When Al3Sc (Pm-3m) (L12 structure, under a constant hydrostatic pressure of 8 GPa, in tension along [100], other stresses relaxed, stress and strain counted from the hydrostatic state) is calculated with r²SCAN, the enthalpy per atom at 1% tensile strain relative to zero strain is 1.1 meV per atom, the enthalpy per atom at 2.5% tensile strain relative to zero strain is 6.9 meV per atom, the enthalpy per atom at 5% tensile strain relative to zero strain is 26.6 meV per atom, the enthalpy per atom at 7.5% tensile strain relative to zero strain is 57.2 meV per atom, the enthalpy per atom at 10% tensile strain relative to zero strain is 96.6 meV per atom and the enthalpy per atom at 12.5% tensile strain relative to zero strain is 142.2 meV per atom.